Simulation summary

Formula	System	Functional	Remark	Log10 of the rate of crossing the barrier in s⁻¹ (from the gas at 1 Torr, per free site, 25 °C)	Log10 of the rate of crossing the barrier in s⁻¹ (from the gas at 1 Torr, per free site, 250 °C)	Log10 of the rate of crossing the barrier in s⁻¹ (from the gas at 1 Torr, per free site, 600 °C)	Log10 of the rate constant of crossing the barrier in s⁻¹ (from the adsorbed state, 25 °C)
α-cristobalite SiO2(101) with 4.9 Si-H per nm²	etch step (*O)3SiH + H2O(g) → (*O)3Si(OH) + H2(g) (H2O replacing H), 1.63 nm² cell	transition-state theory on HSE06-D3(BJ)//r2SCAN+rVV10 with a CCSD(T) cluster correction	r2SCAN+rVV10 missed its lab check on barriers	-24.6	-13.2	-6.9	-17.6